First-principles data

With r2SCAN+U, we obtain for Li4FeRuO6 (C2, #5) a me* of 3.20 mₑ.

With r2SCAN+rVV10, we obtain for Cs3Cd2SnCl9 (P-3m1) a me* of 0.31 mₑ.

Calculations on GeO2 (germanium dioxide) (Pbcn, #60) with DFT-r2SCAN yield a me* of 0.27 mₑ.

With DFT-r2SCAN, we obtain for VO(AsO4) (vanadyl arsenate) (Pna2_1, #33) a me* of 5.20 mₑ.

Calculations on LiBi2TaS6 (R3, #146) with DFT-r2SCAN yield a me* of 1.00 mₑ.

With DFT-r2SCAN, we obtain for Sm2SCl4 (C2/c, #15) a me* of 1.70 mₑ.

With r2SCAN+rVV10, we obtain for K3OCl (Pnma) a me* of 0.44 mₑ.

With r2SCAN+U, we obtain for NiInPuO6 (P-31c, #163) a me* of 4.80 mₑ.

With r2SCAN+U+rVV10, we obtain for CsLiMoBr6 (C2, #5) a me* of 12.00 mₑ.

With r2SCAN+rVV10, we obtain for Sb2OSe2 (C2/m, #12) a me* of 0.40 mₑ.

With DFT-r2SCAN, we obtain for Li2(SH)(SeH) (Pm, #6) a me* of 0.47 mₑ.

With r2SCAN+U, we obtain for K9Fe2O7 (P213) a me* of 0.46 mₑ.

With r2SCAN+rVV10, we obtain for Fr2PdBr5 (P4/mmm) a me* of 0.13 mₑ.

Calculations on CaBO2(OH) (P2_1, #4) with DFT-r2SCAN yield a me* of 0.55 mₑ.

With DFT-r2SCAN, we obtain for CaCdAsH (R-3m, #166) a me* of 0.57 mₑ.

With DFT-r2SCAN, we obtain for RbNiRhS3 (P21/m) a me* of 10.00 mₑ.

Calculations on CsRbTcI6 (P312) with r2SCAN+rVV10 yield a me* of 16.00 mₑ.

With DFT-r2SCAN, we obtain for RaTcH9 (P6_3/mmc, #194) a me* of 1.20 mₑ.

Calculations on Cs2SbBr5 (I4mm, #107) with r2SCAN+rVV10 yield a me* of 1.10 mₑ.

With DFT-r2SCAN, we obtain for AgClF (C2/c) a me* of 0.50 mₑ.

Calculations on SrZn2As2 (P-3m1, #164) with DFT-r2SCAN yield a me* of 0.17 mₑ.

With r2SCAN+rVV10, we obtain for Rb8CmO6 (P-1, #2) a me* of 11.00 mₑ.

With DFT-r2SCAN, we obtain for Sc2NpPuO8 (Cmmm, #65) a me* of 9.80 mₑ.

Calculations on Ag5SiO4 (Pnnm, #58) with DFT-r2SCAN yield a me* of 0.64 mₑ.

With r2SCAN+rVV10, we obtain for EuInBr3 (Cmcm, #63) a me* of 0.47 mₑ.

With r2SCAN+rVV10, we obtain for CsGdTe4 (P4/nbm, #125) a me* of 0.77 mₑ.

Calculations on Cu6IrO8Cl (Fm-3m, #225) with DFT-r2SCAN yield a me* of 3.70 mₑ.

With r2SCAN+U+rVV10, we obtain for Sn2MoF8 (P-1) a me* of 7.60 mₑ.

With r2SCAN+rVV10, we obtain for GaRhSe3 (P2_1/m, #11) a me* of 0.79 mₑ.

With DFT-r2SCAN, we obtain for AgHfF6 (Fm-3m, #225) a me* of 1.10 mₑ.

With r2SCAN+rVV10, we obtain for C10H6F2N4 (P-1, #2) a me* of 6.30 mₑ.

With r2SCAN+rVV10, we obtain for Tl3Y2ScTe6 (C2/m, #12) a me* of 0.81 mₑ.